Ca<sub>5</sub>Ag<sub>3</sub> (Fmmm), point defect Ca<sub>Ag</sub>[0] (9-fold site), 32-atom supercell by DFT-r2SCAN → density of states within about 0.4 eV of the Fermi energy 0.713 states/eV per atom